We ran r2SCAN on an In atom (bonded to 6 O at 2.07 to 2.58 Å) in a-InGaZnO (In:Ga:Zn = 3:1:2) (defect-free, quenched sample 6) (remark: such values missed their lab check, which had only other elements; a learned potential made the glass) and found that its ¹¹⁵In quadrupolar coupling constant C_Q is 359 MHz and its asymmetry parameter of the nuclear quadrupole interaction is 0.25.
When the gas-phase ion-pair formation e⁻ + GeCl3(NHMe) → GeCl3⁻ + NHMe⁺ (rearranged) + e⁻ is calculated with B2GP-PLYP-D3(BJ)//ωB97X-D3(BJ) (remark: not checked against measurements), the minimum energy thermochemically required for the reaction at 0 K is 5.50 eV.
When Ta_B defect in a freestanding h-BN monolayer is calculated with HSE06, the q at EF = E_VBM + Eg/2 is 0.00 e, the largest stable q (signed) is 1 e and the smallest stable q (signed) is -1 e.
When the band of the rock of CH3 bonded to C (the lower in wavenumber of 2 such; 2 modes per cell) at the reacting site after the step O-H* + Hf(MeCp)2Me(OMe) → O-Hf(MeCp)2(OMe)* + CH4 on surface-hydroxylated α-Al2O3(0001) with bridge-bonded OH at an areal density of 15.3 nm⁻² (1.4 nm² cell) is calculated with PBEsol (remark: not checked against measurements; the product may have lower forms), the infrared intensity per cell for polarization perpendicular to the surface is 0.0 km/mol.
We ran harmonic transition-state theory on r²SCAN+rVV10//rev-vdW-DF2 on the reaction CH2CHCH2* + O* → CH2CHCH* + OH* on the Rh(111) surface (remark: the same calculation in rev-vdW-DF2 missed its lab check on barriers; the slab's lower magnetic state isn't used) and found that its log10 of the forward reaction rate per site in s⁻¹ at unit coverages and 200 °C is -1.8, its log10 of the forward reaction rate per site in s⁻¹ at unit coverages and 300 °C is 0.7, its log10 of the forward reaction rate per site in s⁻¹ at unit coverages and 400 °C is 2.6 and its 300 °C reverse rate constant per site at unit coverages, log10(k/s⁻¹) is 2.9.
When a surface O atom (bonded to H and Zn, and to Zn of the adsorbate; 0.6 Å above the adsorbate-free surface's top heavy atom) beside the adsorbed product of the step O-ZnEt* + O3 → O-Zn(OOOEt)* (earlier: ZnEt2 binds at O-H and loses Et as C2H6) on (0001)-oriented wurtzite-phase ZnO, surface-hydroxylated to 5.6 bridging OH groups/nm² (coverage 0.92 per nm²) is calculated with r²SCAN on r²SCAN+rVV10 geometries (remark: the slab has an unscreened polarization field; the product may have lower forms), the O Bader charge (ground state) is -1.27 e and the final-state partial charge on O from Bader analysis, including the charge of the core hole is -0.82 e.
When an O atom (neighbours Ga at 1.83 Å (which has 3 O), In at 2.12 Å (5 O), In at 2.14 Å (6 O); 2.92 Å from the defect) at an O vacancy holding one H (charge 0; as H on metal; the missing O was bonded to 2 Ga and 1 Zn; nearest metals Zn at 1.7 Å, Ga at 1.7 Å, Ga at 2.7 Å, Ga at 3.6 Å and In at 3.8 Å) in amorphous InGaZnO4 of low density (4.75 g/cm³) is calculated with r2SCAN (remark: a learned potential made the glass; it may ionize in a larger cell; this form is never the stable one in HSE06), the atomic s spin population ρs in the PAW sphere is 0.007 electrons and the p-projected spin density integrated over the atomic PAW sphere is 0.038 electrons.
We ran RPBE ΔSCF on r²SCAN+rVV10 geometries on a C atom (bonded to 2 C and N) of intact adsorbed aniline on 0.25 ML O(hcp)/Ru(0001)-(2×2) (coverage 0.99 per nm²) (remark: not checked against measurements) and found that its core-level C 1s binding-energy shift (relative to C bonded to N and 2 C in gaseous aniline, after adding the adsorbate-free surface's work function) is -0.80 eV.